First-principles data

Compound & Case & Functional & Remark & Result \\
\hline
amorphous Ga-Zn-O with Ga:Zn = 1:5 & Zn atom (bonded to 4 O; 3.10 Å from the defect) at an O vacancy (charge 0; the missing O was bonded to 2 Ga and 1 Zn; nearest metals Ga at 1.3 Å, Ga at 1.5 Å, Zn at 2.6 Å, Zn at 3.1 Å and Zn at 3.1 Å) & HSE06 on r2SCAN geometries & such values missed their lab check; a learned potential made the glass & ⁶⁷Zn quadrupolar coupling constant C_Q 11.4 MHz \\
amorphous Ga-Zn-O with Ga:Zn = 1:1 & Zn atom (bonded to 3 O and 1 H; to 4 O without the defect; 1.81 Å from the defect) at an O vacancy holding two H (charge 0; as two H on metals; the missing O was bonded to 2 Ga and 1 Zn; nearest metals Ga at 1.8 Å, Ga at 2.1 Å, Zn at 2.1 Å, Ga at 3.5 Å and Zn at 3.7 Å) & r2SCAN & such values missed their lab check; a learned potential made the glass & ⁶⁷Zn quadrupolar coupling constant C_Q 24.5 MHz; electric-field-gradient (EFG) asymmetry η 0.24 \\
amorphous Ga-Zn-O with Ga:Zn = 1:2 & Zn atom (bonded to 4 O; 3.38 Å from the defect) at an O vacancy (charge +2; the missing O was bonded to 1 Ga and 2 Zn; nearest metals Zn at 2.0 Å, Ga at 2.0 Å, Zn at 2.2 Å, Ga at 3.2 Å and Zn at 3.2 Å) & HSE06 on r2SCAN geometries & such values missed their lab check; a learned potential made the glass; includes a lasting rearrangement of the glass & ⁶⁷Zn quadrupolar coupling constant C_Q 20.1 MHz \\
amorphous In-Zn oxide (In:Zn = 1:2) & Zn atom (bonded to 4 O; 3.97 Å from the defect) at an O vacancy holding one H (charge +1; as H on metal; the missing O was bonded to 2 In and 1 Zn; nearest metals Zn at 1.8 Å, In at 2.0 Å, In at 2.3 Å, In at 3.2 Å and Zn at 3.5 Å) & r2SCAN & such values missed their lab check; a learned potential made the glass & ⁶⁷Zn quadrupolar coupling constant C_Q 32.4 MHz; electric-field-gradient (EFG) asymmetry η 0.38 \\
amorphous In-Zn-O with In:Zn = 2:1 & Zn atom (bonded to 4 O; 3.90 Å from the defect) at an O vacancy (charge +2; the missing O was bonded to 2 In and 1 Zn; nearest metals In at 2.4 Å, Zn at 2.6 Å, In at 2.8 Å, In at 3.0 Å and In at 3.1 Å) & LAK on r2SCAN geometries & such values missed their lab check; a learned potential made the glass; the sign means little, as η is near 1 & ⁶⁷Zn quadrupolar coupling constant C_Q 15.5 MHz \\
non-crystalline In–Ga–Zn oxide with [In]:[Ga]:[Zn] = 1:3:6 & Zn atom (bonded to 4 O; 2.99 Å from the defect) at an O vacancy holding two H (charge 0; as two H on metals; the missing O was bonded to 4 Zn; nearest metals Zn at 1.8 Å, Zn at 2.1 Å, Zn at 2.4 Å, Zn at 2.8 Å and Ga at 3.4 Å) & r2SCAN & such values missed their lab check; a learned potential made the glass & ⁶⁷Zn quadrupolar coupling constant C_Q 19.0 MHz; electric-field-gradient (EFG) asymmetry η 0.31 \\
amorphous In-Zn oxide (In:Zn = 1:3) & Zn atom (bonded to 4 O; 3.44 Å from the defect) at an O vacancy holding one H (charge +1; as H on metal; the missing O was bonded to 1 In and 3 Zn; nearest metals Zn at 2.0 Å, Zn at 2.1 Å, In at 2.4 Å, Zn at 2.8 Å and Zn at 3.4 Å) & LAK on r2SCAN geometries & such values missed their lab check; a learned potential made the glass & ⁶⁷Zn quadrupolar coupling constant C_Q 10.6 MHz \\
amorphous Ga-Zn-O with Ga:Zn = 2:1 & Zn atom (bonded to 5 O; to 4 O without the defect; 2.58 Å from the defect) at interstitial H (charge +1; as a hydroxyl; nearest metals Ga at 2.3 Å, Zn at 2.6 Å, Zn at 2.6 Å, Ga at 3.1 Å and Zn at 3.1 Å) & LAK on r2SCAN geometries & such values missed their lab check; a learned potential made the glass & ⁶⁷Zn quadrupolar coupling constant C_Q 20.3 MHz \\
non-crystalline In–Ga–Zn oxide with [In]:[Ga]:[Zn] = 1:4:1 & Zn atom (with a share of the trapped electrons; neighbours O at 1.98 and 2.07 Å; nearest metal Ga at 2.47 Å; 1.25 Å from the defect) at an O vacancy (charge 0; the missing O was bonded to 2 Ga and 1 Zn; nearest metals Zn at 1.3 Å, Ga at 1.5 Å, Ga at 2.9 Å, Ga at 3.2 Å and Ga at 3.3 Å) & HSE06 on r2SCAN geometries & such values missed their lab check; a learned potential made the glass; the sign means little, as η is near 1 & ⁶⁷Zn quadrupolar coupling constant C_Q -34.6 MHz; electric-field-gradient (EFG) asymmetry η 0.90 \\
amorphous In-Ga-Zn oxide (In:Ga:Zn = 1:1:2) & Zn atom (bonded to 4 O; 1.88 Å from the defect) at an O vacancy (charge +2; the missing O was bonded to 4 Zn; nearest metals Zn at 1.9 Å, Zn at 2.2 Å, Zn at 2.4 Å, Zn at 2.7 Å and Zn at 2.9 Å) & r2SCAN & such values missed their lab check; a learned potential made the glass & ⁶⁷Zn quadrupolar coupling constant C_Q 41.8 MHz; electric-field-gradient (EFG) asymmetry η 0.47 \\
amorphous In-Ga-Zn oxide (In:Ga:Zn = 1:2:1) & Zn atom (neighbours O at 1.85, 1.86 and 1.92 Å; nearest metal Ga at 3.00 Å; 3.15 Å from the defect) at interstitial H (charge +1; as a hydroxyl; nearest metals Ga at 2.5 Å, In at 2.7 Å, In at 3.0 Å, Zn at 3.0 Å and Ga at 3.1 Å) & HSE06 on r2SCAN geometries & such values missed their lab check; a learned potential made the glass & ⁶⁷Zn quadrupolar coupling constant C_Q 54.6 MHz; electric-field-gradient (EFG) asymmetry η 0.40 \\
non-crystalline In–Ga–Zn oxide with [In]:[Ga]:[Zn] = 2:1:3 & Zn atom (bonded to 5 O; 3.30 Å from the defect) at an O vacancy (charge +2; the missing O was bonded to 2 In and 1 Zn; nearest metals In at 2.3 Å, In at 2.5 Å, Zn at 2.8 Å, Ga at 2.9 Å and Ga at 3.0 Å) & HSE06 on r2SCAN geometries & such values missed their lab check; a learned potential made the glass & ⁶⁷Zn quadrupolar coupling constant C_Q 35.2 MHz \\
non-crystalline In–Ga–Zn oxide with [In]:[Ga]:[Zn] = 5:1:3 & Zn atom (bonded to 4 O; 2.86 Å from the defect) at an O vacancy (charge +2; the missing O was bonded to 2 In and 2 Zn; nearest metals In at 2.1 Å, Zn at 2.4 Å, In at 2.5 Å, Zn at 2.7 Å and Zn at 2.9 Å) & HSE06 on r2SCAN geometries & such values missed their lab check; a learned potential made the glass; includes a lasting rearrangement of the glass & ⁶⁷Zn quadrupolar coupling constant C_Q 15.8 MHz \\
amorphous InGaZnO4 of low density (5.53 g/cm³) & Zn atom (bonded to 5 O; 3.35 Å from the defect) at an O vacancy with one H 2.2 Å away (charge -1; as H on metal; the missing O was bonded to 2 In and 1 Ga; the metals nearest to the vacant site are In at 1.4 Å, In at 1.9 Å, Ga at 2.9 Å, Zn at 3.0 Å and Ga at 3.1 Å) & LAK on r2SCAN geometries & such values missed their lab check; a learned potential made the glass; it may ionize in a larger cell; metals trap two of the electrons, and in HSE06 such forms are almost never as stable as charge +1 & ⁶⁷Zn quadrupolar coupling constant C_Q -15.2 MHz \\
amorphous In-Zn-O with In:Zn = 1:5 & Zn atom (bonded to 4 O; 3.78 Å from the defect) at an O vacancy (charge +2; the missing O was bonded to 4 Zn; nearest metals Zn at 1.9 Å, Zn at 1.9 Å, Zn at 2.1 Å, Zn at 2.3 Å and Zn at 3.4 Å) & r2SCAN & such values missed their lab check; a learned potential made the glass; includes a lasting rearrangement of the glass & ⁶⁷Zn quadrupolar coupling constant C_Q 19.9 MHz; electric-field-gradient (EFG) asymmetry η 0.68 \\
non-crystalline In–Ga–Zn oxide with [In]:[Ga]:[Zn] = 5:1:6 & Zn atom (bonded to 4 O at 1.90 to 2.06 Å), defect-free, quenched sample 5 & LAK on r2SCAN geometries & such values missed their lab check; a learned potential made the glass & ⁶⁷Zn quadrupolar coupling constant C_Q 19.7 MHz \\